First-principles data

Crystal & Symmetry & Case & Theory & Remark & Result \\
\hline
hydroxylated (-111) surface of monoclinic HfO$_2$ with 2.3 terminal and 2.3 bridging OH groups per nm² & - & adsorbed atomic S, θ = 0.76 nm⁻² & r2SCAN on r2SCAN+rVV10 geometries & a bond of the surface opens & vacuum level with the adsorbate relative to that of the adsorbate-free surface 0.21 eV \\
Ir(CH2CHCH2)3 adsorbed on Ir(111) precovered with 3.1 CH2CHCH2 per nm² & - & 1.61 nm² cell & rev-vdW-DF2 & this method missed its lab check on clean surfaces & energy of adsorption (negative = exothermic) -0.91 eV; change in adsorption energy relative to the clean surface (positive = weaker binding) 0.45 eV \\
a 5-atom Zn cluster on θ-TaN(0001), with a full layer of NH in the places of the next N & - & lowest flat-lying form & DFT (PBEsol) & an idealized termination & d$_{min}$(Zn-Zn) in the cluster 2.65 Å; d$_{min}$ to surface H 2.47 Å; net Bader charge of the cluster 0.08 e; net Hirshfeld spin moment of the cluster 0.0 Bohr magnetons; cluster–support adhesion energy, E$_{adh}$ (gas-phase cluster fixed in the adsorbed geometry as reference, positive for binding) 0.80 eV \\
reaction MoCp2Cl2* → Mo(cyclo[CCHCHCHCH])CpCl2* + H* on Mo(110) precovered with 6.8 Cl per nm² & - & lateral cell area: 1.75 nm² & harmonic transition-state theory on optB88-vdW//rev-vdW-DF2 & the same calculation in rev-vdW-DF2 missed its lab check on clean surfaces' barriers; any barrier to entering the layer is left out; may be too fast, as any rise to the separated fragments isn't counted & log10 of the reactive sticking probability at 300 °C, assuming no blocking by the layer 0.0 \\
Al(iPr-amd)(C$_2$H$_5$)$_2$ on the Al-terminated Ni$_2$Al$_3$(10-11) surface & - & iPr-amd: N,N'-diisopropylacetamidinate & optB88-vdW//rev-vdW-DF2 & the same calculation in rev-vdW-DF2 missed its lab check on binding energies; some starts fell apart, so it may be short-lived & ΔG of adsorption at 200 °C and a pressure of 10 Pa, harmonic adsorbate model -0.12 eV; ΔG of adsorption at 300 °C and a pressure of 10 Pa, harmonic adsorbate model 0.26 eV; ΔG of adsorption at 400 °C and a pressure of 10 Pa, harmonic adsorbate model 0.64 eV \\
amorphous SiO2 of ordinary density, built by bond switching & - & reaction Si-O + HCl → Si-Cl + H-O of one molecule with one Si-O bond, at one 1.62 Å bond picked as typical, with the attacked Si bonded to 4 O, and the leaving O to 2 Si at an angle of 127° to the bond & r2SCAN+rVV10 & this method missed its lab check on reaction energies; the glass is a bond-switching model & G(products) − G(reactants) at 25 °C with each gas at 1 bar 1.63 eV; G(products) − G(reactants) at 400 °C with each gas at 1 bar 2.17 eV; G(products) − G(reactants) at 900 °C with each gas at 1 bar 2.86 eV \\
the reaction Ru(CO)5* + O* → Ru(CO)4* + CO2* on Ru(0001) precovered with 5.0 O per nm² & - & 1.59 nm² cell & harmonic transition-state theory on r2SCAN+rVV10//rev-vdW-DF2 & the same calculation in rev-vdW-DF2 missed its lab check on clean surfaces' barriers; a ligand is bound by another atom than usual; an adsorbed state may be short-lived; the barrier may be far too high, as the path may not begin at the reactant's lowest pose; may be too fast, as any rise to the separated fragments isn't counted & log10 of the forward rate constant in site⁻¹ s⁻¹ at 200 °C and unit coverages -15.0; log10 of the forward rate constant in site⁻¹ s⁻¹ at 300 °C and unit coverages -10.0; log10 of the forward rate constant in site⁻¹ s⁻¹ at 400 °C and unit coverages -6.4 \\
amorphous In-Ga-Zn-O (In:Ga:Zn = 2:1:2) & - & 11 O atoms (those within 4 Å of the defect) at an O vacancy (charge 0; the missing O was bonded to 1 In, 1 Ga and 1 Zn; nearest metals Ga at 1.7 Å, Zn at 1.8 Å, Zn at 2.6 Å, In at 2.9 Å and Ga at 3.7 Å) & DFT (r2SCAN) & not checked against measurements; a learned potential made the glass & mean initial-state chemical shift in O 1s binding energy with respect to the same sites in the defect-free host -0.11 eV \\
θ-aluminum oxide & C2/m & Si–Hf defect pair (Si$_{Al}$–Hf$_{Al}$), charge -1, spin 1/2, on the Al site with 4 O at a mean 1.77 Å and the Al site with 6 O at a mean 1.93 Å, about Cs symmetry, nucleus: Al with 6 O at 1.78 to 1.98 Å, 3.08 Å from the atom with the most spin, mean of 2 alike & PBEsol on HSE06 geometries & the isotropic part lacks core polarization & isotropic hyperfine parameter a for ²⁷Al 55.4 MHz; ²⁷Al anisotropic hyperfine constant b (A∥ = a + 2b) 1.62 MHz \\
amorphous InGaZnO$_4$ surface with OH at an areal density of 6.9 nm⁻² & - & C atom (in C6H15O3Ti; bonded to H, O and 2 C; one of 2 alike) of the adsorbed product of the step O-Ti(OiPr)3* + H2O → O-Ti(OH)(OiPr)2* + iPrOH (earlier: Ti(OiPr)4 binds at O-H and loses OiPr as iPrOH), θ = 0.86 nm⁻² & PBEsol ΔSCF on r2SCAN+rVV10 geometries & its lab check passed, but had no case like this; one small patch, and a learned potential made the glass; the surface is metastable, as it has a lower form; the product may have lower forms & BE(C 1s) relative to E$_{vac}$ of the surface prior to adsorption (single-line experimental calibration) 291.36 eV \\
Br/Si(100)-(2×1) (1 ML, one Br per dimer atom) & - & Ga atom (in C2H6Ga; bonded to 2 C, and to Br of the surface) of reacted GaMe3 (split into C2H6BrGa (with Br from the slab, with no bond to the surface) and CH3 (on Si)), θ = 0.85 nm⁻² & r2SCAN ΔSCF on r2SCAN+rVV10 geometries & its lab check passed, but had no case like this; its calibration, in a metal, may not carry over; other products may be lower & BE(Ga 2p3/2) relative to E$_{vac}$ of the surface prior to adsorption (single-line experimental calibration) 1123.01 eV \\
SiH$_2$Cl adsorbed on the Si-terminated (111) face of CoSi$_2$ after preadsorption of 3.6 CO species per nm² & - & lateral cell area: 1.12 nm² & rev-vdW-DF2 & - & total net Bader charge summed over the adsorbate atoms 0.00 e; adsorbate-induced work function change 0.10 eV; highest adsorbate normal-mode frequency (harmonic approximation) 2114 1/cm \\
monoclinic zirconium dioxide & - & Si–Ge defect pair (Si$_{Zr}$–Ge$_{Zr}$), charge +1, spin 1/2, about C1 symmetry, nucleus: O with 3 Zr at 2.03 to 2.21 Å, 2.79 Å from the atom with the most spin & r2SCAN on HSE06 geometries & in a test radical the isotropic part was over 25% off the all-electron value & isotropic ¹⁷O HFCC -6.20 MHz; ¹⁷O anisotropic hfi parameter (A∥ − a)/2 -5.40 MHz \\
zinc-blende indium phosphide & F-43m & C-on-In substitution, RTA at 300 K, 1×10²⁰ cm⁻³ defects in the -1 charge state, C displaced from the lattice site on relaxation, without phonon–carrier scattering & r2SCAN + T-matrix and Boltzmann transport & this method missed its lab check on dopants that give free carriers; the defect's scattering is probably a little low; rough, as its electronic state depends on the k-points & frequency at which the cumulative κ$_L$ reaches 50% of its total 0.89 THz; phonon MFP Λ at κ$_{cum}$/κ$_L$ = 50% 650 nm \\
β-Si$_3$N$_4$(0001) terminated with 6.0 OH nm⁻² and 6.0 NH nm⁻² & - & ordered monolayer of the silanetriol C12H25F3O3Si (O-H* + R-Si(OH)3 → O-Si(OH)2R* + H2O, R = 12,12,12-trifluorododecyl) & r2SCAN+rVV10 on rev-vdW-DF2 geometries & this kind of calculation missed its lab check; the silanes aren't cross-linked & surface coverage giving the lowest energy per molecule, out of 2 and 4 2.00 molecules/nm² \\
oxygen vacancy (V_O) in amorphous indium tin zinc oxide with In:Sn:Zn = 4:1:1 & - & site-averaged & DFT (r2SCAN) & a learned potential made the glass; not checked against measurements; the RPA puts such levels lower in energy; some of its traps are shallow in r2SCAN, and may ionise in a larger cell; leaves out sites that trap nothing; at some sites another trap is over 1 eV lower & (2+/0) thermodynamic transition level below the conduction band edge -0.81 eV; trap depth below E$_C$ of the (+2/0) level, after any downhill migration hop in each charge state -0.97 eV; +2/0 charge transition level below the conduction-band edge, without any site change between charge states -0.44 eV \\
gaseous Cu(nacnac)(SMe2) & - & name: (dimethyl sulfide)(N,N'-dimethyl-2,4-pentanediiminato)copper & G0W0@ωB97X-D3(BJ)//ωB97X-D3(BJ) & not checked against measurements & electron binding energy of occupied level 1, numbered downward from the highest with degenerate levels taken together 6.4 eV; electron binding energy of occupied level 2, numbered downward from the highest with degenerate levels taken together 6.6 eV; electron binding energy of occupied level 3, numbered downward from the highest with degenerate levels taken together 7.4 eV; electron binding energy of occupied level 4, numbered downward from the highest with degenerate levels taken together 7.8 eV; electron binding energy of occupied level 5, numbered downward from the highest with degenerate levels taken together 7.9 eV; electron binding energy of occupied level 6, numbered downward from the highest with degenerate levels taken together 8.1 eV \\